Calculated properties

| Crystal | Space group | System | measured | Functional | Remark | Result |
|---|---|---|---|---|---|---|
| Sc3Rh2Al (110) | No. 123 | 4.6 Å film | - | HSE06 | doubtful | DOS within ~0.2 eV of EF 0.516 states/eV per atom |
| CaFe2Al3 | No. 63 | - | - | r2SCAN | - | DOS within ~0.4 eV of EF 0.533 states/eV per atom; spin polarization around the Fermi energy -19.03 %; maximum spin magnetic moment on a single atom 1.891 μB |
| Nb4AsP3 | No. 7 | neutral phosphorus-on-arsenic antisite (P_As), 32-atom cell, from the pure elements | - | r2SCAN+rVV10 | - | defect formation energy -0.7 eV |
| antiperovskite Sr3SnO | No. 221 | - | - | LDA | - | incompressibility 56 GPa |
| Y6GaSn2 | No. 189 | - | - | SevenNet-l3i5 (machine-learned potential) | - | volume 28 Å^3/atom |
| GdPdAl | - | (10-10) film, about 12 Å thick, with Y for the outermost Gd | - | HSE06 | - | calculated bandgap 0.0 eV |
| Hf5NbRh4 (110) | No. 123 | 4.7 Å film | - | vdW-DF2 | doubtful: it includes the strain energy of another functional's geometry | γ_surf 1.4 J/m2 |
| SrAg4In8 | No. 12 | neutral silver-on-indium antisite (Ag_In) (10-fold site), 26-atom cell, from the pure elements | - | MS0 | doubtful: it includes the strain energy of another functional's geometry | defect formation energy -0.3 eV |
| Sr4Ca3Au2 (010) | No. 12 | 6.2 Å film | - | r2SCAN+D4 | - | vacuum work function 2.7 eV |
| MgZn3Se3Te | No. 160 | - | - | r2SCAN+D3(BJ)-ATM+SOC | doubtful: it includes the strain energy of another functional's geometry | enthalpy of formation -0.9 eV/atom |
| LiTaNb2O8 | No. 2 | - | - | PBEsol | - | incompressibility 108 GPa |
| Hf3PtS8 | No. 10 | 2D sheet, 1 layer | - | rVV10 | - | enthalpy of formation -1.3 eV/atom |
| BaAg2HfSe4 (010) | No. 23 | 11.4 Å film | - | TASK | - | VBM depth below vacuum 5.8 eV |
| TaTcIrAl | F-43m | - | - | PET-OMat-S (machine-learned potential) | - | enthalpy of formation -0.7 eV/atom |
| TiIrNi2Ge2 | No. 99 | - | - | optPBE-vdW | - | volume 14 Å^3/atom |
| Pd6ZnSi (100) | No. 139 | 10.1 Å film | - | vdW-DF2 | doubtful | DOS within ~0.2 eV of EF 0.550 states/eV per atom |
| suredaite (PbSnS3) | - | - | band gap 1.05 eV (orthorhombic) | PBEsol0 | - | calculated widest band gap in the vicinity of the Fermi level 2.171 eV; calculated E_gap (HOMO-LUMO) 2.171 eV |
| Hf5ZrFe2 | No. 8 | - | - | SevenNet-0 (machine-learned potential) | - | Voigt–Reuss–Hill shear modulus 11.80 GPa; E_VRH 34.02 GPa; highest Γ-point phonon frequency of the simulation cell 194.0 cm-1; ΔE_mix vs. Cmcm Zr3Fe and Cmcm Hf3Fe -0.072 meV atom⁻¹; ν (Hill average) 0.442; vL (polycrystal) 3.117 km/s |
| In5Se8 | I-4m2 | neutral In-on-Se antisite (3-fold site), 26-atom cell | - | r2SCAN+SOC | - | DOS within ~0.4 eV of EF 0.176 states/eV per atom |
| Pt2Si | No. 139 | copper incorporated on the silicon sublattice (Cu_Si), 1 in 8 | - | r2SCAN | doubtful: the cell's symmetry or starting geometry may have kept it from a lower structure | energy of substitution 1.5 eV |
| KLiNb2O6 | No. 146 | - | - | PBEsol | - | volume 12 Å^3/atom |
| Mg2MnRh3 | No. 123 | neutral magnesium monovacancy (V_Mg), 24-atom cell | - | r2SCAN | - | DOS within ~0.4 eV of EF 0.798 states/eV per atom; spin polarization around the Fermi energy -2.22 %; total spin magnetic moment of the cell 0.206 μB; maximum spin magnetic moment on a single atom 3.953 μB |
| Co4Ga3Al (110) | No. 123 | 4.0 Å film | - | PBEsol+SOC | - | total magnetic moment per atom 0.3 μ_B/atom |
| Pd2Se3 | Pbcn | (010) surface, 9.8 Å film | - | HSE06 | - | DOS within ~0.2 eV of EF 0.416 states/eV per atom |